When Cl on O's site (1.6 Å into the orthorhombic Hf0.5Zr0.5O2 from the electrode's outer plane that the polarization points away from; nearest its centre are Cl at 0.0 Å, Ti at 2.4 Å and Ti at 2.5 Å) in a stack of orthorhombic Hf0.5Zr0.5O2 between TiN(111) electrodes with 5.6 more O per nm² is calculated with PBEsol on r²SCAN geometries (remark: atoms' shifts narrowly missed their lab check; one small model of the interface; the oxide has a head-to-head domain wall), the defect-induced Ti 2p core-level binding-energy shift without final-state effects, for an individual atom 2.4 Å from the defect centre is -0.49 eV, the defect-induced Ti 2p core-level binding-energy shift without final-state effects, for an individual atom 2.5 Å from the defect centre is -0.29 eV, the defect-induced Zr 3d core-level binding-energy shift without final-state effects, for an individual atom 2.5 Å from the defect centre is 0.02 eV, the defect-induced Ti 2p core-level binding-energy shift without final-state effects, for an individual atom 2.6 Å from the defect centre is -0.28 eV, the initial-state ΔBE(O 1s) due to the defect (single atom, lower ΔBE of 2 site types 2.8 Å from defect center) is -0.07 eV and the defect-induced ΔE_B(O 1s) (initial state, one atom 2.8 Å from the defect center, higher of 2 distinct values there) is 0.05 eV.

When interstitial O (2.3 Å into the electrode from the electrode's outer plane; nearest its centre are O at 0.0 Å, Ti at 2.1 Å and Ti at 2.1 Å) in a stack of monoclinic HfO2(010) between TiN(001) electrodes with 3.7 more O per nm² is calculated with PBEsol on r²SCAN geometries (remark: atoms' shifts narrowly missed their lab check; one small model of the interface; includes a wider rearrangement of the stack; atoms move off their sites), the defect-induced initial-state Ti 2p binding-energy shift for one atom 2.1 Å from the defect center (3rd highest value among 3 site types at that distance) is -0.02 eV, the defect-induced ΔE_B(Ti 2p) (initial state, one atom 2.1 Å from the defect center, 2nd highest of 3 distinct values there) is 0.05 eV, the defect-induced Ti 2p core-level binding energy shift (initial-state approximation, single atom at 2.1 Å from the defect centre, highest-valued of 3 groups there) is 0.18 eV, the defect-induced Ti 2p core-level binding-energy shift without final-state effects, for an individual atom 2.2 Å from the defect centre is 0.11 eV, the defect-induced Ti 2p core-level binding-energy shift without final-state effects, for an individual atom 2.3 Å from the defect centre is 0.12 eV and the defect-induced N 1s core-level binding-energy shift without final-state effects, for an individual atom 2.5 Å from the defect centre is 0.28 eV.

We ran PBEsol on r²SCAN geometries on an O vacancy (2.1 Å into the amorphous HfO2 from the electrode's outer plane; nearest its centre are N at 0.1 Å, Hf at 1.9 Å and Ti at 2.0 Å) in a stack of amorphous HfO2 and amorphous SiO2 between TiN(001) electrodes with 1.7 more O per nm² (remark: atoms' shifts narrowly missed their lab check; one small model of the interface; includes a wider rearrangement of the stack; atoms move off their sites) and found that its mean defect-induced chemical shift of the titanium 2p binding energy (initial state, 2 atoms at 3.6 Å from the defect centre) is -0.24 eV and its defect-induced Hf 4f core-level binding-energy shift without final-state effects, for an individual atom 3.6 Å from the defect centre is -0.05 eV.